Simulation summary

## InS3Sc in P2_1/m, two-dimensional (2D) nanosheet, 2-layer
HSE06+D3 results
computed smallest direct gap: 3.124 eV
reciprocal of the direction-averaged inverse hole effective mass: 0.873 mₑ

## AlV3 in P4/mmm
PBEsol results
heat of formation: -0.15 eV atom⁻¹

## Cu2RhTi in I4/mmm, Ti-site Zr, substituted fraction x = 1/9
r²SCAN results
substitution energy: -0.02 eV

## Ca3S4Sb2Te2 in R-3m, S-site P (next to 3 Ca and 3 Sb), substituted fraction x = 1/16
r2SCAN+D3(BJ) results
net magnetic moment of the simulation cell (spin only): 1 μ_B
largest local magnetic moment (spin contribution): 0.202 μ_B

## Mo2Ta2W(010) surface in Fmm2, slab thickness = 6.8 Å
HSE06 results
remark: doubtful: it includes the strain energy of another functional's geometry
specific surface energy: 3.16 J m-2

## As4Cd2GeSn(100) surface in I-4, slab thickness = 15.1 Å
r²SCAN results
computed Eg: 0.83 eV

## AgCuAl6 in Fm-3m, Mn substituting for Cu, 1 in 4
MACE-MPA-0 (machine-learned potential) results
substitution energy: -0.38 eV

## Ti5VRh6 in Immm, (001) surface, 18.1 Å film
HSE06 results
electronic density of states near the Fermi level (within about 0.2 eV): 0.465 states/eV per atom

## NbS6Se2W3 in P-6m2
HSE06 results
electronic density of states near the Fermi level (within about 0.4 eV): 0.170 states/eV per atom

## hcp calcium metal(0001) surface, slab thickness = 12.8 Å
PBEsol results
remark: doubtful
electronic density of states near the Fermi level (within about 0.2 eV): 1.464 states/eV per atom

## Ni4PdS8(001) surface in F-43m, slab thickness = 4.7 Å
HSE06 results
computed smallest direct gap: 0.610 eV

## aluminium antimonide (AlSb) in P4_2/mnm, neutral vacant Al site, aluminum-rich, 32 atoms/cell
r2SCAN+D4 results
remark: doubtful
E_f: 2.85 eV